With HISS, we obtain for an O vacancy near the interface of HfO2 on SiO2 on Si(001) (3.6 Å into the amorphous HfO2 from interface 3, the second SiO2/HfO2 interface, bonded to 3 hafnium atoms) (remark: one site in one model; a metastable level in HSE06; the same calculation in HSE06 missed its lab check) a transition level above valence band of Si (+1/0) of 0.69 eV. With PBEsol ΔSCF on r2SCAN geometries, we obtain for F on N's site next to Sc on Ga's site in wurtzite GaN (space group P63mc) (charge +2, atom: F with 1 Sc at 2.09 Å and 3 Ga at 2.19 to 2.31 Å, part of the defect) (remark: such values missed their lab check, which had only other elements) a core-level F 1s binding-energy shift (relative to F on N's site at charge +2) of 0.47 eV. With RPBE//rev-vdW-DF2, we obtain for the loss of one H atom from adsorbed HCHO to the Mo(110) surface, leaving HCO* and H*, at a chlorine precoverage of 8.9 atoms per nm² (simulation cell of 1.12 nm² in the surface plane) (remark: the layer rearranges into a higher form than its reference, and a lower one may exist; the reactant is unbound in this method, so this means little) an activation barrier from the adsorbed reactant of 0.71 eV. With HSE06 ΔSCF, we obtain for a C atom (bonded to 4 Si at 1.86 to 1.90 Å; 3.2 Å from the defect's centre; 6.8 Å into the 4H-SiC from the other interface) at Si on C's site (charge 0; 6.8 Å into the 4H-SiC from the interface) in a stack of SiO2 on 4H-SiC(11-20) (remark: atoms' shifts narrowly missed their lab check; one small model of the interface) a core-level C 1s binding-energy shift (relative to the mean line inside the 4H-SiC without the defect) of 0.00 eV. With rev-vdW-DF2, we obtain for the reaction ZrCpCl3* + SiH3* → ZrCpCl2* + SiH3Cl* on Si-terminated ZrSi2(021) (axes c < a < b) (remark: this method puts whole depositions too far uphill) a reaction energy (each species adsorbed separately) of 0.52 eV. With r2SCAN on r2SCAN+rVV10 geometries, we obtain for a free-standing (011) film of 8 cation layers cut from polar orthorhombic (Pca21) ZrO2 (polar axis c, with 3 × (O added as a peroxide) on each face per 38 Å² cell) (remark: not checked against measurements) a vacuum level at the polarization's positive face minus that at its negative face of -1.04 eV. Calculations on a primary In recoil in ordered In0.5Ga0.5As (ZB with CuAu ordering, 4 As nearest neighbours, 144-atom cell, 0 K, PKA direction ~3° off [001], 50° off the nearest-neighbour bond, straight-line miss distance 2.0 Å at the As atom 1.7 Å ahead, single run at 18.8 eV) with HSE06 on r2SCAN geometries (remark: not checked against measurements) yield an energy stored in the relaxed damage of 5.49 eV. With rev-vdW-DF2, we obtain for the band of the umbrella of CH3 bonded to Si (one mode per cell) at the reacting site after the step SiH3CH3(g) → SiH2CH3* + H* (at two bonded surface atoms (bare Ge and bare Ge)) on (110)-oriented silicon with hydrogen surface termination outside the reaction site (lateral cell size 1.3 nm²) (remark: the product may have lower forms) a harmonic wavenumber of 1235 cm-1. With r2SCAN, we obtain for an O atom (bonded to 1 In and 2 Ga; 3.79 Å from the defect) at an O vacancy (charge 0; the missing O was bonded to 1 In and 2 Ga; nearest metals Ga at 1.3 Å, Ga at 1.8 Å, In at 2.4 Å, Ga at 3.3 Å and Ga at 3.6 Å) in amorphous In-Ga-O with In:Ga = 1:5 (remark: not checked against measurements; a learned potential made the glass; with the core hole its sign may differ) an initial-state O 1s binding-energy shift (relative to its element's mean in the defect-free film) of -0.04 eV and an initial-state O 1s binding-energy shift (relative to the same atom without the defect) of -0.12 eV. Calculations on B bound to the Hf vacancy in hafnium monocarbide (HfC) (space group Fm-3m) (4-fold C-coordinated B, matrix C moved away from the lattice positions) with r2SCAN yield a shortest B-C distance of 1.64 Å, a distance of B from the nearest ideal Hf site (a vacated one) of 0.83 Å and a distance of B from the nearest vacated C site of 2.9 Å. Calculations on an As vacancy near the interface of pseudomorphic In0.5Ga0.5As on InP(001) (9.6 Å from interface 2 on the In0.5Ga0.5As side, at a site with 2 Ga and 2 In nearest neighbours) with HSE06 (remark: one site in one model) yield a net spin moment (charge state -2) of 1 μB, a shortest distance across the vacancy, Ga-In (charge state -2) of 2.75 Å and a largest Hirshfeld spin of one atom, on Ga (charge state -2) of 0.16 μB. With rev-vdW-DF2//r2SCAN+rVV10, we obtain for the etch step CH2F2(g) → CH2F (on 1 Ge) + F (on 1 Ge) (CH2F2 breaking its C-F bond) on bare Ge(111), with adatoms and rest atoms (2×2) (periodic slab with a lateral area of 1.66 nm²) (remark: not checked against measurements) an adsorption energy before reaction (negative if bound) of -0.20 eV and a reaction energy (from the separated reactants to the product) of -1.21 eV. Calculations on the C–vacancy complex (CB–VB) in h-boron nitride (at the measured lattice, charge 0, Cs symmetry, atom: the defect's C, with 3 N as neighbours) with r2SCAN yield an on-site force constant (stiffest axis, with all other atoms held) of 68.5 eV/Å², an on-site force constant (middle axis, with all other atoms held) of 51.7 eV/Å² and an on-site force constant (softest axis, with all other atoms held) of 20.5 eV/Å². With r2SCAN + Kubo-Greenwood on PBEsol geometries, we obtain for randomly distributed N interstitials in cobalt monosilicide (CoSi) (space group P213) (3.1 per 100 host sites, ferromagnetic initial configuration, static lattice, directionally averaged) (remark: not checked against measurements; unreliable and perhaps mostly an artifact, as the method gives even the perfect crystal a sizable resistivity; the host has few or slow carriers, so it may be off severalfold; this functional tends to overestimate metals' moments) a residual resistivity of one spin channel alone (spin parallel to the starting moments) of 880 μΩ cm and a residual resistivity of one spin channel alone (spin antiparallel to the starting moments) of 860 μΩ cm. With PBEsol, we obtain for an adatom of titanium on the C49 TiSi2(110) surface whose outermost layer is silicon (lowest-energy displacement pattern found for the top atoms in the termination's own unit cell) (remark: not checked against measurements; its lowest form is Si vacancy plus Ti on Si's site plus 2 × Si adatom; a lower form of the defect may exist; may include the magnetism of the slab's underside; uses lower magnetic states in which it wasn't relaxed; this form of the face wouldn't be stable in equilibrium) an effective formation energy (against the bulk, stoichiometric crystal at 300 °C) of 1.14 eV. With rev-vdW-DF2, we obtain for solid Fe(C5H4SiMe3)2 (C5H4SiMe3 has SMILES C[Si](C)(C)c1cc[cH-]c1) (P21/c molecular crystal with 2 formula units in the primitive unit cell) a lowest optical phonon wavenumber at Γ of 29 cm-1. With rev-vdW-DF2, we obtain for the Langmuir-Hinshelwood step hfac* + CH3OH* → Hhfac* + CH3O* on Ir(100) (Hhfac: hexafluoroacetylacetone (enol), hfac: hexafluoroacetylacetonate) (remark: this method missed its lab check) an activation barrier from the separately adsorbed reactants of 0.36 eV. Calculations on the band of the Si-O stretch of OH bonded to Si (mixed with the motion of the slab's own bonds; 5 modes per cell) at the reacting site after the step O-HfCl3* + Me2NNH2 → O-HfCl2(NHNMe2)* + HCl (earlier: HfCl4 binds at O-H and loses Cl as HCl) on SiO2(101) (α-cristobalite, 4.9 single silanols/nm²) (lateral cell size 1.6 nm²) with r2SCAN+rVV10 (remark: the product may have lower forms) yield a mean length of the stretching bonds of 1.624 Å, a Cartesian force constant between the bond's two atoms (along the bond) of 27.3 eV/Å² and a share of the named motion in the band of 72 %. With ωB97M-V/C-PCM//B3LYP-D4, we obtain for the Si–Si bond-breaking reaction of OH⁻ with SiH3-SiH3, a cluster model for silicon, in water (1 extra explicit H2O, 1 M etchant, associative mechanism) (remark: this method missed its lab check; with so few waters the separated reactants lie too high, so the etchant seems too reactive) a Gibbs energy of the product complex relative to the separated reactants (25 °C) of -99.5 kJ/mol. Calculations on an In atom (bonded to 5 O; 3.28 Å from the defect) at interstitial H (charge -1; as H on metal; nearest metals In at 1.8 Å, Zn at 2.7 Å, In at 2.9 Å, In at 3.3 Å and Ga at 3.3 Å) in amorphous In-Ga-Zn oxide (In:Ga:Zn = 10:1:1) with LAK on r2SCAN geometries (remark: such values missed their lab check, which had only other elements; a learned potential made the glass; the structure isn't a minimum in HSE06; usually not the lowest form at this charge) yield a quadrupole coupling C_Q of ¹¹⁵In of 172 MHz. Calculations on the reaction Al(CH3)Cl2* → AlCl2* + CH3* on Rh(100) with rev-vdW-DF2 (remark: this method puts whole depositions too far uphill) yield a reaction energy (each species adsorbed separately) of -0.18 eV. With HISS, we obtain for N on O's site near the interface of amorphous HfO2 on amorphous SiO2 (0.7 Å into the amorphous HfO2 from interface 1, at a site bonded to 1 Hf + 1 Si) (remark: one site in one model; not converged with the cell's size; the same calculation in HSE06 missed its lab check) an effective correlation energy U (charge +2) of 1.64 eV and an effective correlation energy U (charge +1) of 0.61 eV. Calculations on an extra Mo atom in amorphous Ta3N5 (charge 0, mean over cells) with r2SCAN (remark: not checked against measurements; a learned potential made the glass; charge or spin leaves the guest in some cells; a saddle is unconfirmed) yield a barrier to migrate 10 Å from its lowest site of 3.60 eV. Calculations on an intermediate in the gas-phase formation of CoCl(CO)3 and Ti(CH2CHCH2)Cl3 from Co(CH2CHCH2)(CO)3 and TiCl4 via ligand exchange (singlet spin state, old bonds retained alongside the new) with PW6B95-D3(BJ)//ωB97X-D3(BJ) (ωB97X-V for some structures) (remark: not checked against measurements) yield an enthalpy at 298 K relative to the separated reactants of 25.7 kJ/mol.